DFT results

According to HSE06@PBE, InAl2P2As [Imm2] has a calculated smallest direct gap of 1.883 eV.
At the GGA-PBE level, SrHF [F-43m] (+1.5% biaxial strain in the (001) plane) shows a calculated smallest direct gap of 4.683 eV.